Computed values

When an In atom (bonded to 5 O; to 6 O without the defect; 2.61 Å from the defect) at an O vacancy holding one H (charge -1; as H on metal; the missing O was bonded to 2 In, 1 Ga and 1 Zn; nearest metals Zn at 2.1 Å, Ga at 2.2 Å, In at 2.6 Å, Ga at 3.2 Å and In at 3.2 Å) in amorphous InGaZnO4 of low density (4.75 g/cm³) is calculated with DFT-r2SCAN (remark: such values missed their lab check, which had only other elements; a learned potential made the glass; it may ionize in a larger cell; metals trap two of the electrons, and in HSE06 such forms are almost never as stable as charge +1; includes a lasting rearrangement of the glass), the quadrupole coupling C_Q of ¹¹⁵In is -336 MHz and the field-gradient asymmetry η is 0.59.